Simulation summary

PBEsol on HSE06 geometries run on ferroelectric orthorhombic HfO2, C_{O}-H_{i} associate, charge 0, spin 1/2, on the O site with 3 Hf at a mean 2.10 Å, about C1 symmetry, nucleus: Hf with 6 O at 2.07 to 2.22 Å, 1 C at 2.14 Å and 1 H at 2.55 Å, 2.14 Å from the atom with the most spin (remark: this charge is never the stable one; the electron may be partly the host's own) finished: net spin on the atom (in its Voronoi cell) = 0.008 electrons
r²SCAN+rVV10 run on Re single atom on a free-standing 1H-WSe2 monolayer with a single O-for-Se substitution in the top Se layer (remark: this method missed its lab check) finished: energy relative to the free atom (at the transition state for passing through) = -1.27 eV, energy relative to bulk Re (at the transition state for passing through) = 6.69 eV, energy relative to an adatom on the pristine sheet (at the transition state for passing through) = -0.45 eV
optB88-vdW//rev-vdW-DF2 run on the reaction SiCl3I* → SiCl3* + I* on Si-terminated Mo5Si3(110) (remark: the same calculation in rev-vdW-DF2 missed its lab check) finished: activation barrier from the adsorbed reactant = 0.19 eV, energy of the transition state relative to the gas-phase reactant = -0.50 eV
r²SCAN + Landauer transport run on L12 Al3Sc(111) / 4 atomic planes of Mo2N (fcc metal with ordered N in half of its octahedral holes)(001) / L12 Al3Sc(111) junction, listed from the bottom up, matched at 3:5:3 surface cells, strained by up to 2.6%, close-packed rows parallel, the two leads twinned (remark: this method missed its lab check on sharp joins of pure metals; an idealized interface) finished: specific resistance = 4.67 fΩ m², mean electron reflection probability = 71.7 %, Landauer conductance per area = 0.1534 ×10¹⁵ S/m²
HSE06 at r²SCAN's lattice run on cubic Y2O3 [Ia-3], N on O's site, charge +2, C1 symmetry finished: bond length N-O (at the defect) = 1.373 Å
binary-encounter-Bethe (BEB) theory on Hartree-Fock orbitals with an ωB97M-V threshold run on gaseous Sr(allyl), name: (allyl)strontium (remark: this method missed its lab check) finished: peak total electron-impact ionization cross section = 13.4 Å²
PBEsol on HSE06 geometries run on wurtzite AlN [P63mc], Ca on Al's site next to Mg on Al's site, charge -1, spin 1/2, about Cs symmetry, nucleus: Al with 4 N at 1.89 Å, 4.15 Å from the atom with the most spin, mean of 2 alike finished: quadrupole coupling eQVzz/h of ²⁷Al = 0.95 MHz, net spin on the atom (in its Voronoi cell) = 0.000 electrons
LDA on r²SCAN+rVV10 geometries run on unsupported 8-cation-layer Hf0.5Zr0.5O2 (210) slab cleaved from the antipolar Pbca phase, 10.0 x 5.2 x 5.1 Å reference cell for hkl, interleaved Hf and Zr planes, top and bottom surfaces each with 3 H2O adsorbed per 73 Å² cell (remark: not checked against measurements; sensitive to the arrangement of H) finished: magnitude of the difference between its faces' vacuum levels = 0.06 eV